Calculated properties

Crystal & Symmetry & Functional & Remark & Result \\
\hline
AuZn2Ga & P4/mmm & PBEsol & - & elastic stiffness constant C13 81.85 GPa; elastic stiffness constant C33 246.4 GPa; elastic stiffness constant C44 46.69 GPa; Poisson's ratio (Voigt–Reuss–Hill average) 0.389 \\
Ti2RuNiSb2 & I-42d & PBEsol & - & elastic stiffness constant C13 106.1 GPa; elastic stiffness constant C33 237.3 GPa; elastic stiffness constant C44 66.85 GPa; Poisson's ratio (Voigt–Reuss–Hill average) 0.308; longitudinal wave speed cL in a polycrystal 5.550 km/s; vt (polycrystal) 2.926 km/s \\
Fe6CoNi3 & P4mm & PBEsol & - & elastic stiffness constant C13 158.8 GPa; elastic stiffness constant C33 313.1 GPa; elastic stiffness constant C44 107.8 GPa; max. atomic spin moment ms 2.528 Bohr magnetons; Poisson's ratio (Voigt–Reuss–Hill average) 0.346 \\
Sr3Co2O4Cl2 & I4/mmm & PBEsol & - & elastic stiffness constant C13 43.11 GPa; elastic stiffness constant C33 60.73 GPa; elastic stiffness constant C44 40.10 GPa; max. atomic spin moment ms 1.861 Bohr magnetons; Poisson's ratio (Voigt–Reuss–Hill average) 0.261; longitudinal wave speed cL in a polycrystal 4.901 km/s \\
FeZn2 & I41/amd & PBEsol & - & elastic stiffness constant C13 124.8 GPa; elastic stiffness constant C33 160.2 GPa; elastic stiffness constant C44 92.10 GPa; max. atomic spin moment ms 2.254 Bohr magnetons; Poisson's ratio (Voigt–Reuss–Hill average) 0.334; longitudinal wave speed cL in a polycrystal 4.907 km/s \\
Co4PtNi15 & P4/mmm & PBEsol & - & elastic stiffness constant C13 188.2 GPa; elastic stiffness constant C33 317.9 GPa; elastic stiffness constant C44 150.1 GPa; max. atomic spin moment ms 1.766 Bohr magnetons; Poisson's ratio (Voigt–Reuss–Hill average) 0.297 \\
Cs2Sn2O3 & R-3m & PBEsol & - & elastic stiffness constant C13 3.73 GPa; elastic stiffness constant C33 32.92 GPa; elastic stiffness constant C44 10.13 GPa; Poisson's ratio (Voigt–Reuss–Hill average) 0.204 \\
Ca2TeCl2 & P-3m1 & LDA & - & elastic stiffness constant C13 39.31 GPa; elastic stiffness constant C33 55.95 GPa; elastic stiffness constant C44 34.98 GPa; Poisson's ratio (Voigt–Reuss–Hill average) 0.307; longitudinal wave speed cL in a polycrystal 4.549 km/s; vt (polycrystal) 2.400 km/s \\
MnFe3CoNi & P4mm & PBEsol & doubtful & elastic stiffness constant C13 147.2 GPa; elastic stiffness constant C33 320.4 GPa; elastic stiffness constant C44 162.9 GPa; max. atomic spin moment ms 2.381 Bohr magnetons; Poisson's ratio (Voigt–Reuss–Hill average) 0.251; longitudinal wave speed cL in a polycrystal 6.356 km/s \\
PtPdAgB & R3m & PBEsol & - & elastic stiffness constant C13 148.4 GPa; elastic stiffness constant C33 229.5 GPa; elastic stiffness constant C44 51.28 GPa; Poisson's ratio (Voigt–Reuss–Hill average) 0.397; longitudinal wave speed cL in a polycrystal 3.955 km/s; vt (polycrystal) 1.637 km/s \\
PdNiSn2 & P-3m1 & PBEsol & - & elastic stiffness constant C13 96.16 GPa; elastic stiffness constant C33 201.1 GPa; elastic stiffness constant C44 75.01 GPa; Poisson's ratio (Voigt–Reuss–Hill average) 0.344; longitudinal wave speed cL in a polycrystal 4.473 km/s; vt (polycrystal) 2.179 km/s \\
ZrAgAl & P-6m2 & PBEsol & - & elastic stiffness constant C13 85.21 GPa; elastic stiffness constant C33 145.2 GPa; elastic stiffness constant C44 66.07 GPa; Poisson's ratio (Voigt–Reuss–Hill average) 0.280; longitudinal wave speed cL in a polycrystal 5.388 km/s; vt (polycrystal) 2.980 km/s \\